Computed values

DFT-PBE predicts that the (010) surface of lautite (CuAsS) (Pnma) (5.7 Å film) has an ionization potential of 4.9 eV.
DFT-PBE predicts that the (11-20) surface of Ga2AlB2P5 (R3m) (3.6 Å film) has an ionization potential of 5.4 eV.
DFT-PBEsol predicts that the (11-20) surface of InAlP2 (P3m1) (6.0 Å film) has an ionization potential of 5.6 eV.
DFT-PBE predicts that the (11-20) Sn2CGe surface (R3m) (5.9 Å film) has an ionization potential of 4.2 eV.
HSE06@PBE gives the (001) surface of GeSiO4 (P2/c) (4.7 Å film) an ionization potential of 9.1 eV.
optB88-vdW predicts that the (11-20) CsSbF6 surface (R-3) (3.8 Å film) has an ionization potential of 9.4 eV.
HSE06@PBE gives the (11-20) surface of SnSi5 (P3m1) (4.0 Å film, hydrogen-capped) an ionization potential of 5.5 eV.
DFT (LDA) gives the (010) surface of Ge5STe4 (Cm) (4.2 Å film) an ionization potential of 5.0 eV.